Computed values

optB88-vdW//rev-vdW-DF2 gives the reaction cyclo[CCCHCHCH]* → CCHCHCHC* on Al-terminated γ-TiAl(110) (remark: not checked against measurements) a ΔE of reaction with adsorbates at infinite separation of -0.52 eV.

RPBE//rev-vdW-DF2 predicts that the reaction Ir(CH3C(O)CHC(CH2)O)(CO)2* → Ir(CO)2* + CH3C(O)CHC(CH2)O* on Si-terminated IrSi(011) (axes b < a < c) (remark: this method puts whole depositions too far uphill; a bond is so stretched that an adsorbate may be little more than its pieces) has a ΔE of reaction with adsorbates at infinite separation of -0.84 eV.

RPBE//rev-vdW-DF2 gives *SiHF₂ → *SiF₂ + *H over Mo(111) (remark: not checked against measurements) a ΔE of reaction with adsorbates at infinite separation of -0.12 eV.

RPBE//rev-vdW-DF2 gives the reaction CH3C* → CH2C* + H* on Ni(111) (remark: not checked against measurements) a ΔE of reaction with adsorbates at infinite separation of 0.43 eV.

optB88-vdW//rev-vdW-DF2 gives the reaction (CH3)3CNH2* → (CH3)3CNH* + H* on N-terminated ε-TaN(10-11) (remark: not checked against measurements) a ΔE of reaction with adsorbates at infinite separation of -1.12 eV.

PBE0-D3(BJ) on r²SCAN+rVV10 geometries gives the reaction Si-H + HCl → Si-Cl + H2 of one molecule with one Si-H bond in amorphous SiCN:H dielectric whose H atomic fraction is 39% (represented by Si₃₆N₂₂C₂₈H₅₄) (mean value for 3 representative bonds) (remark: the same calculation in r2SCAN+rVV10 missed its lab check on reaction energies; the glass is a bond-switching model) a reaction energy (relative to the gas-phase molecule and pristine glass, by-product in the gas phase, negative if exothermic) of -0.95 eV.

RPBE//r²SCAN+rVV10 gives the reaction SiHMe3 → SiMe3* + H* (dissociative adsorption) on unpassivated Ir(111) surface (surface cell area 1.02 nm²) (remark: not checked against measurements) a ΔE_rxn from the separated reactants to the product of -0.40 eV and a reaction energy at the most stable site found, from separated reactants to product of -0.46 eV.

optB88-vdW//r²SCAN+rVV10 gives the reaction HfCl4 → HfCl3* + Cl* on clean C54-TiSi₂(001) (1.57 nm² surface unit cell) (remark: not checked against measurements; other bonds change too; the product is barely a minimum; the slab has a lower form) a ΔE_rxn (separated reactants → adsorbed products) of -3.22 eV.

optB88-vdW//rev-vdW-DF2 gives the step in which adsorbed Ta(CH₃)₃Cl₂ and adsorbed SiCl₃ react to give adsorbed Ta(CH₃)₃Cl and adsorbed SiCl₄ on Si-terminated TaSi₂(101̄2) (remark: this method puts whole depositions too far uphill) a ΔE of reaction with adsorbates at infinite separation of 0.87 eV.

rev-vdW-DF2//r²SCAN+rVV10 gives the reaction InCl3(g) → InCl2* + Cl* (dissociative adsorption) at two bonded surface atoms (bare Si and bare Si) on otherwise H-covered Si(110) (1.25 nm² cell) (remark: not checked against measurements) a ΔE_rxn from the separated reactants to the product of -2.88 eV.

HSE06-D3(BJ)//r²SCAN+rVV10 predicts that the reaction O-H* + Hf(NMe2)4 → O-Hf(NMe2)3* + HNMe2 (Hf(NMe2)4 = tetrakis(dimethylamido)hafnium) at a full inhibitor layer of acetic acid (bound by AcOH + OH* → C2H3O2* + H2O; 3.4 per nm²), less one molecule per cell, on amorphous WO3 with 4.1 OH per nm² (a model of tungsten's native oxide) (1.46 nm² cell) (remark: not checked against measurements; its electronic state is in doubt; may be too low, as electrons probably enter the slab's coarsely sampled conduction band; one patch of a glass that a learned potential made) has a ΔE_rxn (separated reactants → adsorbed products) of -1.48 eV and a net reaction energy with reactants and products at infinite separation of -1.30 eV.

RPBE//r²SCAN+rVV10 predicts that the reaction Cl* + H* → HCl(g) (recombinative desorption) at two neighbouring rebonded atoms at a step's foot (Ge-Cl and Ge-H) on otherwise clean Si(001)-2×1 with rebonded SB steps (4.73 nm² cell) (remark: not checked against measurements; a structure isn't fully relaxed; the steps were kept buckled, though a level form with spins is lower in some methods) has an energy of reaction to the separated products of 1.47 eV.

RPBE//r²SCAN+rVV10 predicts that the etch step *TiCl2 + *Cl → TiCl3(g) (the Ti is an adatom, and takes Cl from the terrace) on Ti(0001) + 5.1 Cl nm⁻² (terrace) (surface unit cell of 1.19 nm²) (remark: not checked against measurements; its electronic state is in doubt; r2SCAN+rVV10's magnetism here may be an artefact; the open-shell product is less sure) has an E_rxn to the isolated products of 3.13 eV.

rev-vdW-DF2 gives the reaction Si2H6* + Cl* → SiH3SiH2* + HCl* on Cu(111) (remark: not checked against measurements; an adsorbate has partly split) a ΔE of reaction with adsorbates at infinite separation of 0.99 eV.

r²SCAN+rVV10 predicts that the reaction Ru(tmm)(CO)3 → Ru(tmm)(CO)2* + CO (Ru(tmm)(CO)3 = tricarbonyl(trimethylenemethane)ruthenium) at a full inhibitor layer of 3-hexyne (bound by hexyne + H* → C6H11*; 2.7 per nm²), less one molecule per cell, on amorphous MoO₃ with 4.1 OH/nm² (model of the native oxide on Mo) (1.46 nm² surface unit cell) (remark: not checked against measurements; one patch of a glass that a learned potential made) has a ΔE_rxn (separated reactants → adsorbed products) of 0.99 eV and a net reaction energy with reactants and products at infinite separation of 0.95 eV.

optB88-vdW//rev-vdW-DF2 predicts that the reaction C6H6* → cyclo[CCHCHCHCHCH]* + H* on Si-terminated Mo3Si(110) (remark: not checked against measurements) has a ΔE of reaction with adsorbates at infinite separation of 0.38 eV.

rev-vdW-DF2//r²SCAN+rVV10 predicts that the reaction O-H* + IiPr → O* and (IiPr·H)* (IiPr = 1,3-diisopropylimidazol-2-ylidene) on amorphous SiO2 with 4.1 OH per nm² (1.45 nm² cell) (remark: not checked against measurements; one patch of a glass that a learned potential made; the reference surface relaxed to a lower form; the slab has a lower form) has a ΔE_rxn (separated reactants → adsorbed products) of -2.38 eV.

r²SCAN+rVV10//rev-vdW-DF2 gives the dissociation of adsorbed PF into adsorbed F and P on the Ni-terminated δ-Ni₂Si(100) surface (lattice parameters b < a < c) (remark: not checked against measurements; the surface itself rearranges) a ΔE of reaction with adsorbates at infinite separation of -0.53 eV.

RPBE//rev-vdW-DF2 predicts that NH* + O* → OH* + N* on an Al-terminated RuAl(100) slab (remark: not checked against measurements) has a ΔE of reaction with adsorbates at infinite separation of 0.12 eV.

RPBE//rev-vdW-DF2 gives CH₂C_ads → CHC_ads + H_ads on silicon-terminated tetragonal MoSi₂(112) (remark: not checked against measurements; the surface itself rearranges) a ΔE of reaction with adsorbates at infinite separation of -0.11 eV.

r²SCAN+rVV10 gives the reaction O-[C4H12NSi]* + Mo(NtBu)2(NMe2)2 → O-Mo(NtBu)2(NMe2)* + [C4H12NSi]NMe2 (Mo(NtBu)2(NMe2)2 = bis(tert-butylimido)bis(dimethylamido)molybdenum) at a full inhibitor layer of bis(dimethylamino)dimethylsilane (bound by SiMe2(NMe2)2 + H* → SiC4H12N* + C2H7N; 1.8 per nm²), less one molecule per cell, on amorphous Al₂O₃ with 7.2 OH/nm² (1.11 nm² surface unit cell) (remark: not checked against measurements; one patch of a glass that a learned potential made; other bonds change too; the slab has a lower form) a ΔE_rxn (separated reactants → adsorbed products) of 0.03 eV and a net reaction energy with reactants and products at infinite separation of 0.29 eV.

optB88-vdW//rev-vdW-DF2 gives the reaction of adsorbed cyclo[CCHCHCHCHCH] with adsorbed O to adsorbed cyclo[CCHCHCCHCH] and OH on W(110) (remark: not checked against measurements) a ΔE of reaction with adsorbates at infinite separation of 1.30 eV.

optB88-vdW//rev-vdW-DF2 predicts that the CH₃C(C)CCH₃_ads → CH₃C(C)CCH₂_ads + H_ads step on the Ru/Si-terminated surface of CsCl-type RuSi(110) (remark: not checked against measurements) has a ΔE of reaction with adsorbates at infinite separation of 0.43 eV.

RPBE//rev-vdW-DF2 gives CHCHC* → CHC* + CH* on Ru(101̄5) (remark: not checked against measurements) a ΔE of reaction with adsorbates at infinite separation of -0.27 eV.

ωB97M-V//r²SCAN+rVV10 gives the reaction NH2* + Si(nBu)(OH)3 → C4H11O3Si* + NH3 (Si(nBu)(OH)3 = butyltrihydroxysilane) on amorphous Si₃N₄, surface groups: 4.3 NH₂/nm² + 4.3 NH/nm² (1.16 nm² surface unit cell) (remark: not checked against measurements; its edge-sharing tetrahedra may be unusually reactive; one patch of a glass that a learned potential made; the slab has a lower form) a ΔE_rxn (separated reactants → adsorbed products) of -1.81 eV, a net reaction energy with reactants and products at infinite separation of -1.39 eV and a gaseous product desorption energy of 0.42 eV.

RPBE//rev-vdW-DF2 gives the surface reaction Al(acac)(CH₃)₂(ads) → Al(CH₃)₂(ads) + acac(ads) on CoAl(110) with Al/Co termination (acac: acetylacetonate) (remark: this method puts whole depositions too far uphill) a ΔE of reaction with adsorbates at infinite separation of 0.33 eV.

optB88-vdW//rev-vdW-DF2 predicts that the reaction SiCl2CH3* → CH3* + SiCl2* on Ni/Si-terminated NiSi(111) (remark: not checked against measurements) has a ΔE of reaction with adsorbates at infinite separation of -0.38 eV.

RPBE//rev-vdW-DF2 predicts that the reaction Co(PF3)3* → Co(PF3)2* + PF3* on Si-terminated CoSi2(111) (remark: this method puts whole depositions too far uphill) has a ΔE of reaction with adsorbates at infinite separation of -1.08 eV.

PBE0-D3(BJ) on r²SCAN+rVV10 geometries predicts that the reaction Si-N + HF → Si-F + H-N of one molecule with one Si-N bond in H-containing amorphous SiBCN (8 at.% H, simulated as Si₂₈B₂₄N₅₄C₈H₁₀) (lowest obtained in a survey of bonds of the same type) (remark: the same calculation in r2SCAN+rVV10 missed its lab check on reaction energies; the glass is a bond-switching model; this glass's gap and easiest reactions may be those of defects) has a ΔrE relative to the infinitely separated molecule and glass, negative if exoergic of -2.98 eV.

rev-vdW-DF2//r²SCAN+rVV10 predicts that the reaction H2 → H* + H* on clean (110) surface of NiAl (0.92 nm² surface unit cell) (remark: not checked against measurements) has an adsorbed-product state energy with respect to the isolated reactants (with annealing of the surface) of -0.57 eV.

RPBE//rev-vdW-DF2 predicts that the reaction CH2C(CH2)NH* → CH2C(CH2)N* + H* on Si-terminated NiSi2(111) (remark: not checked against measurements) has a ΔE of reaction with adsorbates at infinite separation of 0.44 eV.

r²SCAN on r²SCAN+rVV10 geometries gives the reaction Si-CH3 + H2O → Si-OH + CH4 of one molecule with one Si-CH3 bond in amorphous organosilicate dielectric (SiCOH) averaging 0.67 methyl groups per silicon atom (simulated as Si₂₇C₁₈O₄₅H₅₄) (scission of a representative 1.83 Å bond, with 3 O and 1 C around the attacked silicon and 3 H and 1 Si around the leaving carbon, whose other bonds lie 108°, 111° and 113° from it) (remark: the same calculation in r2SCAN+rVV10 missed its lab check on reaction energies; the glass is a bond-switching model) a reaction energy (relative to the gas-phase molecule and pristine glass, by-product in the gas phase, negative if exothermic) of -1.37 eV.